Computed values

PBE+D3(BJ) predicts that GaBP2 (P-4m2) (Pmm2 order with 33% unlike pairs) has a computed E_g of 0.3 eV. Experimentally, PbTiO3 (P4mm) has a static permittivity of 200 (tetragonal perovskite, 298 K). PBE gives tetragonal PbTiO₃ (P4mm) a total (electronic + ionic) dielectric constant of 33. r2SCAN+rVV10 gives WTa3S3Se5 (Pm) a density of states within about 0.4 eV of the Fermi energy of 0.459 states/eV per atom. PBEsol predicts that Pd3AuSn2 (P-3m1) has a lattice parameter a of 4.545 Å, a c-axis lattice parameter of 5.700 Å, a crystallographic density D_x of 12.27 g/cm3, an average nearest-neighbor distance ⟨d_NN⟩ of 2.722 Å, a shortest Sn nearest-neighbour distance of 2.658 Å and a longest Sn bond length in the first coordination shell of 3.098 Å.